Calculated properties

Within DFT (PBEsol), YTaN2O (Pmc21) (remark: doubtful) is found to have a m$_{e}$* of 1.02 m_0. germanium disulfide (P4$_{2}$/nmc) was studied in DFT (LDA), where its m$_{e}$* equals 0.21 m_0. A sheet of In$_{3}$GaSe$_{3}$S (Pm) (2 layers) was studied in rVV10, where its m$_{e}$* equals 0.15 m_0. Within DFT (PBEsol), Cu2AgAuGa4O8 (C2/m) is found to have a m$_{e}$* of 0.65 m_0. Within DFT (r2SCAN), Ba$_{2}$Ag$_{4}$Sn$_{2}$SeS$_{5}$Te$_{2}$ (P1) is found to have a m$_{e}$* of 0.41 m_0. RbCl$_{2}$ (P$\bar{1}$) was studied in DFT (PBEsol) (remark: doubtful), where its m$_{e}$* equals 1.32 m_0. A sheet of ordered GaSe$_{0.25}$S$_{0.75}$ (C2/m) (1 layer) was studied in rVV10, where its m$_{e}$* equals 0.19 m_0. Within HSE12s, InCrS3 (Cmc21) is found to have a m$_{e}$* of 0.99 m_0. Ca$_{2}$MgS$_{3}$ (P$\bar{3}$m1) was studied in HISS, where its m$_{e}$* equals 0.41 m_0. GaAl$_{3}$InBP$_{6}$ (Cm) was studied in DFT (PBEsol), where its m$_{e}$* equals 0.38 m_0. Ba$_{4}$SbTe$_{2}$Cl (I4/mmm) was studied in r2SCAN+D3(BJ)-ATM (remark: doubtful), where its m$_{e}$* equals 0.39 m_0. Cs$_{2}$CdGeS$_{3}$O (P1) was studied in DFT (PBEsol), where its m$_{e}$* equals 0.40 m_0. A sheet of NbTeI$_{3}$ (P2/c) (1 layer) was studied in rev-vdW-DF2, where its m$_{e}$* equals 0.99 m_0. CsSnF$_{2}$Br (Cm) was studied in DFT (PBEsol) (remark: doubtful), where its m$_{e}$* equals 0.92 m_0. SnSiGeSe$_{6}$ (C2) was studied in PBEsol+D3(BJ), where its m$_{e}$* equals 0.39 m_0. LaCmCl6 (P-6) was studied in DFT (r2SCAN) (remark: doubtful), where its m$_{e}$* equals 7.56 m_0. Within r2SCAN+D3(BJ)-ATM, SrGaAlSe4 (P4/nbm, no. 125) is found to have a m$_{e}$* of 0.33 m_0. Within r2SCAN+D3(BJ), gallium(II) sulfide (C2/m) is found to have a m$_{e}$* of 0.33 m_0. Be$_{8}$S$_{7}$O (Imm2) was studied in MVS, where its m$_{e}$* equals 0.63 m_0. double perovskite La$_{2}$NiTiO$_{6}$ was studied in DFT (r2SCAN) (remark: doubtful), where its m$_{e}$* equals 1.28 m_0. A sheet of AlSiTe (R$\bar{3}$m) (2 layers) was studied in rVV10, where its m$_{e}$* equals 0.44 m_0. Within BEEF-vdW, LaYSc$_{2}$Cu$_{4}$O$_{8}$ (C2/m) (remark: doubtful) is found to have a m$_{e}$* of 1.15 m_0. Ba$_{2}$CaAg$_{2}$S$_{4}$ (C2/m) was studied in SOGGA, where its m$_{e}$* equals 0.28 m_0. WMoSe$_{2}$Te$_{2}$ (C2/m) was studied in TASK (remark: doubtful), where its m$_{e}$* equals 0.58 m_0. Within r2SCAN+D3(BJ)-ATM, a sheet of ZrSSe (Pmn2$_{1}$) (3 layers) is found to have a m$_{e}$* of 0.72 m_0. Mg2Zn3S4O (C2) was studied in r2SCAN+D3(BJ)-ATM, where its m$_{e}$* equals 0.24 m_0. A sheet of HfZrS$_{2}$Se$_{2}$ (Cm) (1 layer) was studied in rVV10 (remark: doubtful), where its m$_{e}$* equals 0.44 m_0. Within r2SCAN+rVV10, Rb$_{2}$MnHgCl$_{6}$ (Fm$\bar{3}$m) (remark: not the ground state) is found to have a m$_{e}$* of 0.28 m_0. Within DFT (PBEsol), BaScAgSe$_{3}$ (P2$_{1}$/m) is found to have a m$_{e}$* of 0.49 m_0. Within DFT (r2SCAN), CsRbAg6Te2S2 (Cm) is found to have a m$_{e}$* of 0.52 m_0. ordered Rb$_{0.6}$Li$_{0.4}$I (Immm) was studied in DFT (PBEsol), where its m$_{e}$* equals 0.29 m_0. LaY$_{2}$ScO$_{6}$ (Cm) was studied in DFT (r2SCAN), where its m$_{e}$* equals 1.96 m_0.